DFT results

[r²SCAN with semicore states] melt-quenched amorphous InGaZnO4 (quench rate 3 K/ps), O atom (bonded to 1 In, 2 Ga and 1 Zn at 1.82 to 2.40 Å), defect-free, quenched sample 2 (remark: such values missed their lab check; a learned potential made the glass): ¹⁷O C_Q = 3.69 MHz